{"formula": "AlPbO3", "sg": "P-31m", "case": "+1% uniaxial strain along [11-20]", "xc": "DFT (PBEsol)", "E(ε) − E(0) [meV per atom]": 0.742, "uniaxial stress (+ tensile, − compressive) [GPa]": 1.588}
{"formula": "LuZnPO", "sg": "R-3m", "case": "-0.8% uniaxial strain along [1-100]", "xc": "DFT (PBEsol)", "E(ε) − E(0) [meV per atom]": 0.508, "uniaxial stress (+ tensile, − compressive) [GPa]": -1.320}
{"formula": "magnesium cyanamide (MgCN2)", "sg": "R-3m, No. 166", "case": "+1.5% shear strain between [11-20] and [1-100]", "xc": "AM05", "E(ε) − E(0) [meV per atom]": 0.397, "shear stress [GPa]": 0.758}
{"formula": "Sc2HfN", "sg": "Immm, No. 71", "case": "-1.2% biaxial strain in the (001) plane", "xc": "PET-OMat-S (machine-learned potential)", "E(ε) − E(0) [meV per atom]": 4.508, "average in-plane stress (tensile positive) [GPa]": -3.423}
{"formula": "Si2GeSn", "sg": "P3m1", "case": "-3% biaxial strain in the (10-10) plane, other dimensions held", "xc": "GFN1-xTB (tight binding)", "E(ε) − E(0) [meV per atom]": 25.68, "average in-plane stress (tensile positive) [GPa]": -5.891}
{"formula": "LaSe2", "sg": "Immm", "case": "+1.5% biaxial strain in the (010) plane", "xc": "vdW-DF3-opt2", "E(ε) − E(0) [meV per atom]": 3.204, "average in-plane stress (tensile positive) [GPa]": 1.207}
{"formula": "palladium diphosphide (PdP2)", "sg": "C2/c, No. 15", "case": "-2.4% uniaxial strain along [001], other dimensions held", "xc": "MACE-MPA-0 (machine-learned potential)", "E(ε) − E(0) [meV per atom]": 11.57, "uniaxial stress (+ tensile, − compressive) [GPa]": -9.358}
{"formula": "wurtzite beryllium oxide", "case": "+2.25% shear strain between [1-100] and [11-20]", "xc": "r2SCAN+D3(BJ)-ATM", "E(ε) − E(0) [meV per atom]": 1.822, "shear stress [GPa]": 3.813}
{"formula": "Pb3Zn2Se5", "sg": "R3m, No. 160", "case": "+2% biaxial strain in the (0001) plane, other dimensions held", "xc": "rVV10", "E(ε) − E(0) [meV per atom]": 6.831, "average in-plane stress (tensile positive) [GPa]": 1.832}
{"formula": "RbLiGeF6", "sg": "P312, No. 149", "case": "+3.6% shear strain between [0001] and [1-100]", "xc": "r2SCAN meta-GGA", "E(ε) − E(0) [meV per atom]": 0.968, "shear stress [GPa]": 0.559}
{"formula": "indium monosulfide (InS)", "sg": "Pnnm, No. 58", "case": "+1.6% biaxial strain in the (001) plane, other dimensions held", "xc": "PET-MAD-S 1.6+D3(BJ) (machine-learned potential)", "E(ε) − E(0) [meV per atom]": 3.999, "average in-plane stress (tensile positive) [GPa]": 1.593}
{"formula": "Cs2ZrBr5I", "sg": "I4mm, No. 107", "case": "-1.6% biaxial strain in the (100) plane", "xc": "SevenNet-l3i5 (machine-learned potential)", "E(ε) − E(0) [meV per atom]": 1.060, "average in-plane stress (tensile positive) [GPa]": -0.262}